Calculated properties

With r²SCAN with HSE06 band edges, we obtain for Re on Ge(110) an electron barrier of 0.388 eV and a hole barrier of 0.264 eV. Calculations on a film of Ir(001) on SnO2(100) with r²SCAN+rVV10 with HSE06 band edges yield an electron barrier of 0.227 eV. With r²SCAN+rVV10 with HSE06 band edges, we obtain for a cubic Cu(110) contact on hexagonal AlN(11-20) (remark: this method failed a lab check: a barrier's change between two metals on one substrate) an electron barrier of 3.01 eV and a hole barrier of 2.63 eV. Calculations on an orthorhombic TaB(010) contact on trigonal Ge2Sb2Te5(0001) with r²SCAN+rVV10 with HSE06 band edges (remark: this method failed a lab check: a barrier's change between two metals on one substrate) yield an electron barrier of 0.106 eV and a hole barrier of 0.227 eV. Calculations on a film of Nb(110) on YF3(111) with r²SCAN+rVV10 with HSE06 band edges yield an electron barrier of 3.41 eV. Calculations on a film of Pt(111) on β-gallia-type Ga2O3(100) with r²SCAN+rVV10 with HSE06 band edges yield an electron barrier of 1.47 eV. In the lab, Pt on Ga2O3 (β) shows a Schottky barrier for electrons of 1.53 eV (single crystal, (010) face, 300 K, I-V). Calculations on Fm-3m Rh(111) on R-3 ZnPdF6(01-12) with r²SCAN+rVV10 with HSE06 band edges (remark: this method failed a lab check: a barrier's change between two metals on one substrate) yield an electron barrier of 0.468 eV and a hole barrier of 3.43 eV. With r²SCAN+rVV10 with HSE06 band edges, we obtain for a cubic LiTl(110) contact on hexagonal AlN(11-20) (remark: this method failed a lab check: a barrier's change between two metals on one substrate) an electron barrier of 2.72 eV and a hole barrier of 2.92 eV. With r²SCAN+rVV10 with HSE06 band edges, we obtain for a cubic Pt(111) contact on orthorhombic Si2N2O(100) (remark: this method failed a lab check: a barrier's change between two metals on one substrate) an electron barrier of 4.41 eV and a hole barrier of 2.24 eV. Calculations on a hexagonal Ni3N(11-21) contact on orthorhombic InSbS3(001) with r²SCAN+rVV10 with HSE06 band edges (remark: this method failed a lab check: a barrier's change between two metals on one substrate) yield an electron barrier of 0.410 eV and a hole barrier of 1.74 eV. With r²SCAN+rVV10 with HSE06 band edges, we obtain for the 1L ZrS2/Ir(111) interface (remark: the sheet didn't stay whole; this method failed a lab check: a barrier's change between two contacts, against spectra) an electron barrier of 0.756 eV and a hole barrier of 1.23 eV. With r²SCAN+rVV10 with HSE06 band edges, we obtain for a cubic YNi2(110) contact on monoclinic HfS3(001) (remark: this method failed a lab check: a barrier's change between two metals on one substrate) an electron barrier of 0.387 eV and a hole barrier of 1.55 eV. Calculations on a cubic Co(110) contact on rhombohedral GeTe(11-20) with r²SCAN+rVV10 with HSE06 band edges (remark: this method failed a lab check: a barrier's change between two metals on one substrate) yield an electron barrier of 0.392 eV. Calculations on a cubic Au(110) contact on trigonal BaZnO2(01-12), fit 2 with r²SCAN+rVV10 with HSE06 band edges (remark: this method failed a lab check: a barrier's change between two metals on one substrate) yield an electron barrier of 2.34 eV and a hole barrier of 1.64 eV. Calculations on Fm-3m Al(100) on P4/nmm BaHfN2(001) with r²SCAN+rVV10 with HSE06 band edges (remark: this method failed a lab check: a barrier's change between two metals on one substrate) yield an electron barrier of 1.64 eV and a hole barrier of 0.502 eV. With r²SCAN+rVV10 with HSE06 band edges, we obtain for the 1L GaSe/NbN(100) interface (remark: this method failed a lab check: a barrier's change between two contacts, against spectra) an electron barrier of 0.320 eV and a hole barrier of 2.67 eV. Calculations on a cubic Ni3Ge(100) contact on cubic CsPbF3(100), fit 2 with r²SCAN+rVV10 with HSE06 band edges (remark: this method failed a lab check: a barrier's change between two metals on one substrate) yield an electron barrier of 1.67 eV and a hole barrier of 1.09 eV. With r²SCAN+rVV10 with HSE06 band edges, we obtain for a film of Ni(111) on CaMoO4(001) an electron barrier of 0.677 eV. With r²SCAN+rVV10 with HSE06 band edges, we obtain for a film of Cu3Au(111) on ThO2(111) an electron barrier of 2.74 eV. Calculations on the 1L GaTe/Re(10-10) interface with r²SCAN+rVV10 with HSE06 band edges (remark: the sheet didn't stay whole; this method failed a lab check: a barrier's change between two contacts, against spectra) yield an electron barrier of 0.906 eV and a hole barrier of 1.22 eV. Calculations on a tetragonal FePd(100) contact on cubic ZnS(110) with r²SCAN+rVV10 with HSE06 band edges (remark: this method failed a lab check: a barrier's change between two metals on one substrate) yield an electron barrier of 1.30 eV and a hole barrier of 2.10 eV. With r²SCAN+rVV10 with HSE06 band edges, we obtain for a cubic Cu(111) contact on rhombohedral Ca2AsI(0001) (remark: this method failed a lab check: a barrier's change between two metals on one substrate) an electron barrier of 1.05 eV and a hole barrier of 1.06 eV. Calculations on a cubic Mo(110) contact on cubic CdSe(110) with r²SCAN+rVV10 with HSE06 band edges (remark: this method failed a lab check: a barrier's change between two metals on one substrate) yield an electron barrier of -0.365 eV and a hole barrier of 1.76 eV. With r²SCAN+rVV10 with HSE06 band edges, we obtain for a cubic TiN(100) contact on trigonal Ba3MgNb2O9(01-11) (remark: this method failed a lab check: a barrier's change between two metals on one substrate) an electron barrier of 0.601 eV and a hole barrier of 3.66 eV.